Calculated properties

According to r2SCAN+rVV10, Cl2Ge3In2Se2 (Cm) has a net magnetic moment μ of 0.00 Bohr magnetons per atom.